Ti6VRh5 (Immm) by DFT-r2SCAN -> dip position in the reflection spectrum 440 nm, reflectance at the dip 45 %
Cs3Rb2CuSb2 (R-3m) by r2SCAN+rVV10 -> V<sub>zz</sub> at the Rb nucleus 4.45 ×10²¹ V/m², η of the EFG at Rb 0.00, unsigned quadrupole coupling constant (QCC) of Rb 14.4 MHz, highest ν<sub>NQR</sub>(Rb) 7.18 MHz, V<sub>zz</sub> at the Cu nucleus -7.81 ×10²¹ V/m², η of the EFG at Cu 0.00